Compound & Symmetry & Method & Result \\
\hline
Tl4TeBr2 & I-42d & r²SCAN+rVV10 & conduction-band effective mass parallel to the ab plane 0.27 m0; m$_{e}$* along c 0.33 m0 \\
K2CuBr3 & Pnma & r²SCAN+rVV10 & b-axis electron effective mass 0.29 m0; m$_{e}$* along c 0.41 m0; a-axis electron effective mass 0.41 m0 \\
Na$_{2}$MgMn$_{2}$O$_{6}$ & #148 & r²SCAN+U & conduction-band effective mass parallel to the ab plane 2.1 m0 \\
BiAlCrO$_{6}$ & #102 & DFT-r2SCAN & conduction-band effective mass parallel to the ab plane 3.5 m0 \\
SiHTe & C2/m & r²SCAN+rVV10 & b-axis electron effective mass 0.27 m0; electron effective mass at 3° from the c axis 0.54 m0; electron mass in a direction 3° away from the perpendicular to the b–c plane 1.5 m0 \\
TaOBr$_{2}$Cl & #12 & r²SCAN+rVV10 & b-axis electron effective mass 1.5 m0; electron effective mass along a direction 19° from the reciprocal axis c* 4.9 m0; electron effective mass at 19° from the a axis 10 m0 \\
Sr3TaN3 & P63/m & DFT-r2SCAN & conduction-band effective mass parallel to the ab plane 3.2 m0; m$_{e}$* along c 0.71 m0 \\
Ni2MnF6 & P-31m & r²SCAN+U & conduction-band effective mass parallel to the ab plane 5.6 m0; m$_{e}$* along c 3.4 m0 \\